DFT results

When Lu3Cu3Ga8 (Immm, No. 71) is calculated with r²SCAN, the formation energy from the elements is -0.47 eV atom⁻¹.
When CaMgF4 (P4/nbm) is calculated with r²SCAN, the formation energy from the elements is -3.98 eV atom⁻¹.
When Mg2Pd3Cu3 (Pmmm, No. 47) is calculated with r²SCAN, the formation energy from the elements is -0.38 eV atom⁻¹.
When RbAmS2 (R-3m, No. 166) is calculated with r2SCAN+rVV10, the formation energy from the elements is -1.88 eV atom⁻¹.
We ran r²SCAN on Sc3Zn3In2 (Cmcm, No. 63) and found that its formation energy from the elements is -0.38 eV atom⁻¹.
We ran r²SCAN on Cs2CrPu3O12 (R-3m) and found that its formation energy from the elements is -2.50 eV atom⁻¹.
We ran r2SCAN+rVV10 on C15H14N4O5 (P-1) and found that its formation energy from the elements is -0.27 eV atom⁻¹.
We ran r²SCAN on Sc2Mg3Hf2 (Cmmm) and found that its formation energy from the elements is 0.04 eV atom⁻¹.